Within one-shot HSE06 on r2SCAN+rVV10 orbitals and geometries, a free-standing (110) film of 4 cation layers cut from tetragonal (P42/nmc) HfO2 (indexed on a 3.6 × 3.6 × 5.2 Å cell, with 2 × (O replaced by 2 F) on each face per 26 Å² cell) (remark: not checked against measurements; the film left that phase as it relaxed, and what it became depends on the search; the k-mesh can miss a band edge) is found to have a two-surface average ionization energy (IE) of 8.45 eV, an electron affinity averaged over both surfaces of 2.45 eV and a theoretical bandgap (counting any surface states) of 6.01 eV.
a free-standing (111) film of 4 cation layers cut from polar orthorhombic (Pca21) ZrO2 (polar axis c, with 1 × (OH⁻ added on the positive face and H⁺ added on the negative face) per 46 Å² cell) was studied in r2SCAN+rVV10 (remark: not checked against measurements; sensitive to the arrangement of H; the k-mesh can miss a band edge), where its ionization potential E_vac − E_VBM at the positively polarized surface equals 6.53 eV, its ionization energy (IE) at the face with negative polarization charge equals 6.19 eV, its electron affinity E_vac − EC on the side with positive bound polarization charge equals 2.42 eV, its depth of the conduction band minimum below the vacuum level of the negative polar face equals 2.08 eV and its theoretical bandgap (counting any surface states) equals 4.11 eV.